## ordered Hf₀.₅Ti₀.₅FeIrGa (space group #115), neutral Ti-site vacancy, 32-atom simulation cell, with respect to the elemental phases
GGA-PBEsol results
defect formation enthalpy ΔHf: 4.48 eV

## Al₆NAsSb₄ (space group #5), neutral N self-interstitial, 36-atom simulation cell, with respect to the elemental phases
GGA-PBEsol results
defect formation enthalpy ΔHf: -0.96 eV

## Zr₈NO₃ (space group #12), neutral Zr-site vacancy (site 2 of 3), 36-atom simulation cell, with respect to the elemental phases
r2SCAN meta-GGA results
defect formation enthalpy ΔHf: 3.04 eV

## MnCr₂V (space group #216), neutral Cr-site vacancy (next to 4 Cr and 4 V), 32-atom simulation cell, with respect to the elemental phases
PET-OMat-S (machine-learned potential) results
defect formation enthalpy ΔHf: 2.18 eV